Computed values

BiSn2Pd4Sb [I-4m2], lattice fixed to that of Au4Sn2BiSb
functional: PBEsol
mean density of states in a window of roughly ±0.2 eV centred on E_F: 0.544 states/eV per atom

Ca4RhSn3 [Pmm2]
functional: LAK
mean density of states in a window of roughly ±0.2 eV centred on E_F: 0.512 states/eV per atom

gold monoselenide [I4/m]
functional: HSE06
mean density of states in a window of roughly ±0.2 eV centred on E_F: 0.222 states/eV per atom

Zr2MoGe2 [P4/mbm], +3% biaxial strain in the (100) plane, other dimensions held
functional: r2SCAN
remark: doubtful: the k-mesh, or the interpolation on it, may be too coarse
mean density of states in a window of roughly ±0.2 eV centred on E_F: 0.311 states/eV per atom

Al2Cu3AgIr2 [R3m], +2% biaxial (0001) strain at constant perpendicular cell length
functional: mBEEF
mean density of states in a window of roughly ±0.2 eV centred on E_F: 0.424 states/eV per atom

SnCuNa2Cl6 [R3], under an applied pressure of 2 GPa
functional: PBEsol+SOC
mean density of states in a window of roughly ±0.2 eV centred on E_F: 0.206 states/eV per atom

C3Si [Imm2]
functional: LDA
mean density of states in a window of roughly ±0.2 eV centred on E_F: 0.171 states/eV per atom

Cu3S2Se [R3m]
functional: r2SCAN+SOC
mean density of states in a window of roughly ±0.2 eV centred on E_F: 0.781 states/eV per atom

AlCu2Ag2 [Imm2], uniaxially strained by -3% along [100]
functional: SG4
mean density of states in a window of roughly ±0.2 eV centred on E_F: 0.271 states/eV per atom

lanthanum cobaltate [Imma], under an applied pressure of 3 GPa
functional: WC
mean density of states in a window of roughly ±0.2 eV centred on E_F: 0.735 states/eV per atom
spin polarization around the Fermi energy: -66.60 %
highest spin magnetic moment among all atomic sites: 1.036 μB

NiFe2 [P-3m1], biaxial ε_∥ = -1%, (11-20) plane
functional: LDA
mean density of states in a window of roughly ±0.2 eV centred on E_F: 1.600 states/eV per atom
average band velocity magnitude at E_F: 2.394 10⁵ m/s
spin polarization around the Fermi energy: -19.06 %
highest spin magnetic moment among all atomic sites: 2.083 μB

Ni4BGe [P4/mmm], lattice fixed to that of Ni4BSi
functional: HSE06
mean density of states in a window of roughly ±0.2 eV centred on E_F: 0.166 states/eV per atom

Al3Co4Si [P4/mmm], under an applied pressure of 10 GPa
functional: PBEsol
mean density of states in a window of roughly ±0.2 eV centred on E_F: 0.515 states/eV per atom
spin polarization around the Fermi energy: 17.34 %
highest spin magnetic moment among all atomic sites: 0.420 μB

Y4PSb3 [Cmmm]
functional: r2SCAN
mean density of states in a window of roughly ±0.2 eV centred on E_F: 0.111 states/eV per atom

Bi2Zn2RbCs [P4mm]
functional: HSE06
mean density of states in a window of roughly ±0.2 eV centred on E_F: 0.124 states/eV per atom

Ca2TaSnO6 [R3]
functional: HSE06
mean density of states in a window of roughly ±0.2 eV centred on E_F: 0.259 states/eV per atom

Pd2ZrPb3 [Fmm2]
functional: optB88-vdW
mean density of states in a window of roughly ±0.2 eV centred on E_F: 0.597 states/eV per atom

CuPdZr2 [P4/mmm], +2% [110] uniaxial strain, lateral dimensions fixed
functional: r2SCAN
mean density of states in a window of roughly ±0.2 eV centred on E_F: 1.054 states/eV per atom
average band velocity magnitude at E_F: 3.265 10⁵ m/s
strain energy: 3.872 meV atom⁻¹
uniaxial normal stress (compression negative): 3.476 GPa

IrCsF6 [R-3m], +1.5% [0001] uniaxial strain, lateral dimensions fixed
functional: MN15-L
remark: doubtful: the average over energy may be far from the value at the Fermi level itself, and can even change the other way
mean density of states in a window of roughly ±0.2 eV centred on E_F: 0.651 states/eV per atom

A15 IrNb3, +1% [111] uniaxial strain, lateral dimensions fixed
functional: PBEsol
mean density of states in a window of roughly ±0.2 eV centred on E_F: 0.678 states/eV per atom
strain energy: 1.688 meV atom⁻¹
uniaxial normal stress (compression negative): 3.421 GPa

Ta6GeSb [Pm-3]
functional: HSE06
mean density of states in a window of roughly ±0.2 eV centred on E_F: 0.564 states/eV per atom

Ti3SeTe5 [P3m1], lattice fixed to that of Zr3SeTe5
functional: r2SCAN+D3(BJ)
mean density of states in a window of roughly ±0.2 eV centred on E_F: 0.446 states/eV per atom

Bi2Rh2Ba [I4/mmm]
functional: r2SCAN+rVV10
mean density of states in a window of roughly ±0.2 eV centred on E_F: 0.950 states/eV per atom

SnAuBa [P-6m2]
functional: r2SCAN
mean density of states in a window of roughly ±0.2 eV centred on E_F: 0.451 states/eV per atom
average band velocity magnitude at E_F: 5.337 10⁵ m/s

Zn2Ir2La [I4/mmm]
functional: HISS
mean density of states in a window of roughly ±0.2 eV centred on E_F: 0.279 states/eV per atom

Pd7Ge [Fm-3m], biaxial ε_∥ = -1.2%, (001) plane
functional: optB88-vdW
mean density of states in a window of roughly ±0.2 eV centred on E_F: 1.289 states/eV per atom

Cs5RbAs2 [P3m1]
functional: LDA
mean density of states in a window of roughly ±0.2 eV centred on E_F: 0.405 states/eV per atom

NiHf3O [Cmcm], lattice fixed to that of Hf3NiN
functional: BEEF-vdW
mean density of states in a window of roughly ±0.2 eV centred on E_F: 0.694 states/eV per atom

magnesium silicon nitride [P-6m2]
functional: r2SCAN+D3(BJ)
mean density of states in a window of roughly ±0.2 eV centred on E_F: 0.541 states/eV per atom
average band velocity magnitude at E_F: 1.929 10⁵ m/s

MoPt2S4Se2 [P-6m2]
functional: r2SCAN
mean density of states in a window of roughly ±0.2 eV centred on E_F: 0.415 states/eV per atom

Al4Mo3 [I4/mmm], lattice fixed to that of Fe3Al4
functional: PBEsol
mean density of states in a window of roughly ±0.2 eV centred on E_F: 0.643 states/eV per atom
Voigt–Reuss–Hill shear modulus: 115.0 GPa
modulus of elasticity (Hill average): 309.9 GPa
C11: 404.3 GPa
C12: 342.1 GPa
C13: 271.8 GPa

Cu3Pd4Ge [I4/mmm], biaxial ε_∥ = -1.2%, (001) plane
functional: r2SCAN-L
mean density of states in a window of roughly ±0.2 eV centred on E_F: 0.351 states/eV per atom